{"compound": "langbeinite-type Cs₂Mg₂W₃O₁₂", "method": "r2SCAN", "formation energy [eV/atom]": -2.56}
{"compound": "Sc₂Ga₂Al", "space_group": "P4/mbm", "method": "r2SCAN", "C_abs/V of a small sphere in water (400–700 nm) [μm²/μm³]": 15, "C_abs/V of a small sphere in water (700–1350 nm) [μm²/μm³]": 5.9}
{"compound": "LaNiPtGa2", "space_group": "P4/nmm", "method": "r2SCAN", "La-5d N(E_F) per eV per La atom": 0.74, "La-4f N(E_F) per eV per La atom": 0.081, "Ni-3d N(E_F) per eV per Ni atom": 0.51, "Pt-5d N(E_F) per eV per Pt atom": 0.22, "Ga-4s N(E_F) per eV per Ga atom": 0.039, "Ga-4p N(E_F) per eV per Ga atom": 0.51}
{"compound": "HfZr₂Ge₂", "space_group": "P4/mbm", "method": "r2SCAN", "Hf 5d orbital occupancy per atom": 3.0, "normalized first moment of the occupied Hf 5d projected density of states about E_F [eV]": -1.55, "Zr 4d orbital occupancy per atom": 3.1, "normalized first moment of the occupied Zr 4d projected density of states about E_F [eV]": -1.91, "Ge 4s orbital occupancy per atom": 1.3, "normalized first moment of the occupied Ge 4s projected density of states about E_F [eV]": -9.07}
{"compound": "La₆CSe₃S₂", "space_group": "C2/m", "method": "r2SCAN+rVV10", "first-neighbor distance r(La–C) [Å]": 2.72, "first-neighbor distance r(La–S) [Å]": 2.92, "first-neighbor distance r(La–Se) [Å]": 3.03}
{"compound": "PdPt₂Zn₈", "space_group": "Immm", "method": "r2SCAN", "bulk modulus [GPa]": 131}
{"compound": "C₆H₁₂MnN₈O₂", "space_group": "C2/c", "method": "HSE06", "calculated bandgap [eV]": 2.57}
{"compound": "Sm₃Os", "space_group": "Pnma", "method": "r2SCAN", "stiffness coefficient c44 [GPa]": 18.3, "stiffness coefficient c55 [GPa]": 34.9, "stiffness coefficient c66 [GPa]": 30.3}
{"compound": "AgCu2Se2", "space_group": "P-3m1", "method": "r2SCAN+rVV10", "V_zz at the Se nucleus [×10²¹ V/m²]": -8.90, "electric field gradient asymmetry η at the selenium nucleus": 0.01}
{"compound": "BaCu₂Ga₂", "space_group": "C2/c", "method": "r2SCAN", "formation energy [eV/atom]": -0.31}
{"compound": "CsBa₂Mn₂F₁₁", "space_group": "I4/mmm", "method": "r2SCAN+U shifted to the HSE06 gap", "long-wavelength refractive index": 1.51, "electronic contribution to the dielectric constant": 2.29, "refractive index n (λ = 589 nm)": 1.53, "zero-frequency electronic birefringence Δn(0)": 0.048, "birefringence Δn at 589 nm": 0.051, "Abbe number (ν_d)": 56}
{"compound": "Sr₂Pd₃In", "space_group": "R3̄m", "method": "r2SCAN", "DOS at E_F [per eV per atom]": 0.43}